{"formula": "HfSi2 (hafnium disilicide)", "sg": "Cmcm, #63", "case": "C49 structure with c < a < b, shearing of (100) planes toward [001], other stresses fully relaxed", "xc": "r²SCAN", "remark": "past the first instability in r2SCAN", "strain energy (at 14% shear strain) [meV/atom]": 116.1, "strain energy (at 17.5% shear strain) [meV/atom]": 171.3, "strain energy (at 21% shear strain) [meV/atom]": 230.0, "strain energy (at 24.5% shear strain) [meV/atom]": 289.7, "strain energy (at 28% shear strain) [meV/atom]": 347.1}